Computed values

r²SCAN gives molybdenum trioxide (MoO₃) (I23) a bulk modulus of 42 GPa.
r²SCAN gives AlInNa₂Se₄ (I-42m) a r2SCAN-calculated ε_inf of 5.53.
G0W0 with spin-orbit coupling predicts that In(HF)(HF2)F2 (P-1) has a calculated band-gap energy of 9.83 eV.
r²SCAN predicts that SnFeTa (F-43m) has a volume per atom of 18.1 Å^3/atom.
r²SCAN predicts that FeCaSb₂ (P4/nmm) has a theoretical density of 5.72 g/cm³, a cohesive energy per atom of 3.46 eV atom⁻¹ and an electronic density of states at the Fermi level N(E_F) of 0.098 per eV per atom.
r²SCAN predicts that interstitial H in Nb2Ga5Ge (P-4m2) has an interstitial hydrogen binding energy of -1.41 eV, a volume occupied by a single inserted H atom of 5.4 Å3 and a change in total cell magnetisation on addition of one hydrogen atom of 0.00 μ_B.
HSE predicts that V4S5 (C2/m) has a calculated minimum direct band gap of 1.02 eV.
HSE gives Ga₃BeLiAs₄ (I222) a calculated band-gap energy of 1.62 eV.
r²SCAN predicts that a (102)-oriented surface of magnesium pyroarsenate (Mg₂As₂O₇) (P2₁/c) has a surface formation energy of 0.90 J/m^2.
HSE predicts that tricalcium tungstate (Ca₃WO₆) (R-3) has a calculated minimum direct band gap of 4.91 eV.
r2SCAN+rVV10 predicts that orthorhombic antimony selenide (Pnma) has a theoretical density of 5.74 g/cm³, an energy relative to competing phases of -51 meV/atom and a cohesive energy per atom of 3.03 eV atom⁻¹. When it is measured, the density is 5.81 g/cm³ (orthorhombic) and the cohesive energy is 2.82 eV per atom (heats of formation).
r²SCAN predicts that Sc3CO2 (Cmcm) has a bulk modulus of 169 GPa.
GGA-PBEsol predicts that Mo3CoPt2 (Pmma) has a theoretical density of 14.43 g/cm³, an energy relative to competing phases of 21 meV/atom and an electronic density of states at the Fermi level N(E_F) of 0.60 per eV per atom.
r²SCAN predicts that the gamma′-tetranickel nitride (111) surface has a surface formation energy of 1.86 J/m^2.
r2SCAN+rVV10 gives ScSb3Te6 (R-3m) a shear modulus of 19 GPa and a modulus of elasticity in tension of 47 GPa.
r²SCAN gives Ag2Si2O5 (Ccc2) a formation energy per atom of -2.00 eV atom⁻¹.
r²SCAN gives the Al₂Fe₂N (110) surface (P-4m2) a WF of 4.14 eV.
r2SCAN+rVV10 gives a (0001)-oriented surface of tungsten sulfoselenide (WSeS) (P-3m1) (remark: about 0.7 eV less on a face of like energy) a χ (semilocal DFT) of 4.42 eV and an ionization energy (IE) calculated with a semilocal XC functional of 5.40 eV.
r2SCANh predicts that Sr₇Ag₇CuHgAs₈O₃₂ (P1) has a magnetization M of 0.00 μB per atom.
r²SCAN gives Al₃SbTe₆ (P-31c) a formation energy per atom of -0.44 eV atom⁻¹.
r²SCAN predicts that CsBa₇Ir₁₂O₃₈ (R3) has a largest local moment of 0.47 μ_B, a saturation magnetization of 0.00 T and an abs(P(E_F)) of 0.00 %.
r2SCAN+rVV10 predicts that silver at an interstitial site in ZrSeS (F-43m) (remark: may include the filling of a band) has an interstitial silver binding energy of 0.15 eV.
r2SCAN+rVV10 gives scandium(III) telluride (Sc₂Te₃) (P2/m) a theoretical density of 5.27 g/cm³, an energy relative to competing phases of 36 meV/atom, a cohesive energy per atom of 4.59 eV atom⁻¹ and an electronic density of states at the Fermi level N(E_F) of 0.02 per eV per atom. When Sc2Te3 (hexagonal) is measured, the density is 5.29 g/cm³ (298 K). When Sc2Te3 (phase not stated) is measured, the cohesive energy is 4.38 eV per atom (heats of formation).
r²SCAN gives ZnNa₂B₂O₅ (C2/c) a formation energy per atom of -2.24 eV atom⁻¹.